HSE06+D3(BJ)-ATM predicts that orthorhombic Cu2CdSnTe2S2 (Fmm2, No. 42) has a calculated band gap of 0.51 eV.
PBEsol+D3 gives orthorhombic CdHgPCl (Pmm2, No. 25) (+2.4% biaxial (010) strain at constant perpendicular cell length) a mean electron effective mass of 0.18 electron masses.
rev-vdW-DF2 gives orthorhombic AlBN2 (Amm2, No. 38) (at 1 gigapascals) a volume of 10.4 Å³ per atom.
PBE0@PBE gives monoclinic Ta3NbO10 (Pm, No. 6) (+2% (001) biaxial strain) a calculated band gap of 4.79 eV.
SevenNet-l3i5 (machine-learned potential) predicts that cubic TiGe2TaO6 (Fm-3m, No. 225) has a lowest optical phonon at the zone centre (negative if imaginary) of -201.8 cm⁻¹.
AM05 predicts that rhombohedral Si7C3 (R3m, No. 160) (+1.5% (0001) biaxial strain) has a calculated band gap of 0.00 eV.
revPBE gives trigonal MgSiNSb (P3m1, No. 156) (-2% [0001] uniaxial strain) a calculated smallest direct gap of 0.414 eV.
LDA gives FeB-type titanium monosilicide (Pnma, No. 62) a density of states within about 0.2 eV of the Fermi level of 0.317 states/eV per atom.
PBE+D3(BJ) gives trigonal MoSSe (P-3m1, No. 164) a formation energy of -0.84 eV per atom.
PBE0@PBE gives monoclinic Al5InSb4As2 (Cm, No. 8) a calculated band gap of 1.76 eV.
HSE06 gives a two-dimensional (2D) nanosheet of platinum(IV) sulfide (lattice fixed to that of PtSe2) a calculated band gap of 2.13 eV.
PBEsol+D3 predicts that tetragonal copper gallium disulfide (P4/mmm, No. 123) (-2.4% [001] uniaxial strain) has a density of states within about 0.2 eV of the Fermi level of 0.365 states/eV per atom and a mean Fermi velocity of 7.053 10⁵ m/s.
PBEsol predicts that monoclinic YScTa2O8 (P2, No. 3) (-0.8% [010] uniaxial strain) (remark: doubtful) has a hole mass (harmonic mean over directions) of 2.148 m_e.
PET-MAD-S 1.6 (machine-learned potential) gives rhombohedral ZnRuP2 (R3m, No. 160) (remark: without LO-TO splitting) a highest zone-center phonon frequency of 428 cm⁻¹.
rev-vdW-DF2 predicts that tetragonal BFO (P4mm, No. 99) (at 1 gigapascals) has a change in volume of -1.149 %.
PBE predicts that rhombohedral MgCdS2 (R-3m, No. 166) (-2.4% [11-20] uniaxial strain) (remark: doubtful) has a mean electron effective mass of 0.29 electron masses.
PBE+D3(BJ) predicts that monoclinic ZrSnS4 (P2/m, No. 10) (-2% [001] uniaxial strain) has a volume of 22.1 Å³ per atom.
PBEsol predicts that tetragonal CrRe2MoO12 (P4mm, No. 99) has a formation energy of -1.69 eV per atom.
r2SCAN predicts that cubic In4N3P (P-43m, No. 215) has a calculated band gap of 0.00 eV.
PBEsol predicts that GaAlAsSb (Pmm2) has a shear modulus (Hill average) of 34.16 GPa and a Young's modulus (Hill average) of 86.16 GPa.
PBEsol predicts that tetragonal TiAgPt2 (P4/mmm, No. 123) has a density of 14.85 g/cm³, a mean distance to the nearest neighbour of 2.764 Å, a lattice constant a of 4.001 Å, a lattice constant c of 3.814 Å and a mean distance from the Pt site to its 12 nearest neighbours of 2.786 Å.
vdW-DF-cx gives orthorhombic Ge5Si3 (Pmm2, No. 25) (-0.75% [100] uniaxial strain) a calculated smallest direct gap of 0.501 eV.
PBE+U predicts that orthorhombic EuAg4In8 (Fmmm, No. 69) has a net magnetic moment of 0.00 μB per atom.
PET-OMat-S+D3(BJ) (machine-learned potential) gives cubic cadmium pyroantimonate (Fd-3m, No. 227) (-1% (001) biaxial strain) an energy relative to the unstrained cell of 2.264 meV/atom and a mean in-plane stress, positive in tension of -2.910 GPa.